Simulation summary

At the PBEsol on HSE06 geometries level, the complex formed by a Mg dopant on a Si site and a Si antisite on the C site in 4H-SiC (4H polytype, charge +3, spin 1/2, on the quasi-cubic site of C and the quasi-cubic site of Si, about Cs symmetry, nucleus: Si with 4 C at 1.88 to 1.93 Å, 2.93 Å from the atom with the most spin) (remark: the isotropic part lacks core polarization) shows a ²⁹Si isotropic hyperfine coupling constant of -21.3 MHz and a silicon-29 dipolar hyperfine coupling constant (A∥ − A_iso)/2 of -1.60 MHz.